MgLa2Co2 (Cmmm), -2.4% uniaxial strain along [001] by PBEsol -> longest distance from Mg to its first shell of neighbours 3.086 Å, mean transverse strain 0.667 %
ordered Ba₁.₅Sr₁.₂₅Ca₀.₂₅Mg (C2/m), -1% biaxial strain in the (010) plane by r2SCAN -> longest distance from Mg to its first shell of neighbours 4.206 Å, strain normal to the (010) plane 0.895 %
ZnMg₅ (Amm2), +3% biaxial strain in the (100) plane by r2SCAN -> longest distance from Mg to its first shell of neighbours 3.380 Å, strain normal to the (100) plane -1.419 %
ordered Mg₀.₅Cd₀.₂₅Zn₀.₂₅O (Pm), +0.8% uniaxial strain along [100] by PBEsol -> longest distance from Mg to its first shell of neighbours 2.024 Å, mean transverse strain -0.276 %